## Ti2CuIn (space group P4/mmm)
HSE results
remark: without LO-TO splitting
highest phonon wavenumber at q = 0 (without LO–TO splitting): 264 cm⁻¹

## B4NAs2Bi (space group I-4)
HSE results
remark: without LO-TO splitting
highest phonon wavenumber at q = 0 (without LO–TO splitting): 826 cm⁻¹

## Ta2Nb2AsN3 (space group Pmm2), -1.6% biaxial strain in the (001) plane
GGA-PBEsol results
remark: without LO-TO splitting
highest phonon wavenumber at q = 0 (without LO–TO splitting): 547 cm⁻¹

## trigonal InGa₂N₂As (space group P3m1), at 15 GPa
r²SCAN results
remark: without LO-TO splitting
highest phonon wavenumber at q = 0 (without LO–TO splitting): 714 cm⁻¹

## cubic Ru₃Pt (space group Pm-3m)
r²SCAN results
remark: without LO-TO splitting
highest phonon wavenumber at q = 0 (without LO–TO splitting): 187 cm⁻¹

## trigonal SrNiSeO₆ (space group P312)
r²SCAN results
remark: without LO-TO splitting
highest phonon wavenumber at q = 0 (without LO–TO splitting): 723 cm⁻¹

## rhombohedral SrSn₃S₄ (space group R-3m)
LDA results
remark: without LO-TO splitting
highest phonon wavenumber at q = 0 (without LO–TO splitting): 258 cm⁻¹

## tetragonal tungstic oxide (space group P-42₁m), -1.5% (001) biaxial strain
r²SCAN results
remark: without LO-TO splitting
highest phonon wavenumber at q = 0 (without LO–TO splitting): 1086 cm⁻¹

## tetragonal AgInSn₂ (space group P4/mmm), +2.25% shear, axes [100] and [001]
HISS results
remark: without LO-TO splitting
highest phonon wavenumber at q = 0 (without LO–TO splitting): 106 cm⁻¹

## Na6OS2 (space group P-3m1)
GGA-PBEsol results
remark: without LO-TO splitting
highest phonon wavenumber at q = 0 (without LO–TO splitting): 398 cm⁻¹

## orthorhombic B₃N₂P (space group Imm2)
SOGGA11 results
remark: without LO-TO splitting
highest phonon wavenumber at q = 0 (without LO–TO splitting): 995 cm⁻¹

## GaIn3N4 (space group Pmn21)
GGA-PBEsol results
remark: without LO-TO splitting
highest phonon wavenumber at q = 0 (without LO–TO splitting): 620 cm⁻¹

## CsSnBr3 (space group I4/mcm)
HSE results
remark: without LO-TO splitting
highest phonon wavenumber at q = 0 (without LO–TO splitting): 150 cm⁻¹

## orthorhombic TiGaSi (space group Cmcm), under uniaxial strain of +1.6% in the [010] direction
r²SCAN results
remark: without LO-TO splitting
highest phonon wavenumber at q = 0 (without LO–TO splitting): 405 cm⁻¹

## trigonal Hf₂ZrSe₄Te₂ (space group P3m1)
rVV10 results
remark: without LO-TO splitting
highest phonon wavenumber at q = 0 (without LO–TO splitting): 233 cm⁻¹

## tetragonal silicon arsenide (space group I4mm)
LDA results
remark: without LO-TO splitting
highest phonon wavenumber at q = 0 (without LO–TO splitting): 332 cm⁻¹